crystal, symmetry, theory, result
Na2RaFeV2O8, C2/m, r2SCAN+U, hole mass (along a) 1.9 m_e; hole mass (along b) 4.3 m_e; hole mass (along c) 9.2 m_e
KRaCl3, R-3, r2SCAN+rVV10, hole mass (in the ab plane) 13 m_e; hole mass (along c) 11 m_e
Sr2BiGaS5, Cmc2_1, r2SCAN+rVV10, hole mass (along a) 0.69 m_e; hole mass (along c) 0.95 m_e; hole mass (along b) 1.8 m_e
MnGaAlO4, Cmcm, r2SCAN+U, hole mass (along a) 0.82 m_e; hole mass (along c) 2.3 m_e